Computed values

Crystal  System  Method  Remark  Result
interstitial H near the interface of pseudomorphic Al0.5Ga0.5N on GaN(0001)  2.7 Å into the GaN from interface 1, the Ga face, (0001), of GaN against Al0.5Ga0.5N, bonded to 1 N at charge +1, bonded to 3 Ga at charge -1  r²SCAN  one site in one model; one charge is only metastable; its depth differs with its charge; the same calculation in HSE06 missed its lab check  energy of the +1/0 transition level relative to the valence-band edge of GaN 3.07 eV
O vacancy with added NH near the interface of SiO2 on the polar faces of GaN  0.7 Å inside the a-SiO₂ layer, measured from interface 1 with the Ga-face (0001) of GaN  TASK  one site in one model; one charge is only metastable; the same calculation in HSE06 missed its lab check  energy of the +2/+1 transition level relative to the valence-band edge of GaN -0.85 eV; energy of the +1/0 transition level relative to the valence-band edge of GaN -0.36 eV
missing O atom near the interface of a HfO₂ film on GaN(0001)  3.3 Å deep in a-HfO₂ on Ga-face GaN (0001), interface 1, 4 Hf neighbours  TASK  one site in one model; a metastable level in HSE06; not converged with the cell's size; the same calculation in HSE06 missed its lab check  energy of the +1/0 transition level relative to the valence-band edge of GaN 2.61 eV
N vacancy near the interface of Si₃N₄ deposited on the polar faces of GaN  2.2 Å deep in a-Si₃N₄ on N-face GaN (0001̄), interface 2, 3 Si neighbours  TASK  one site in one model; one charge is only metastable; the same calculation in HSE06 missed its lab check  energy of the 0/-1 transition level relative to the valence-band edge of GaN 3.78 eV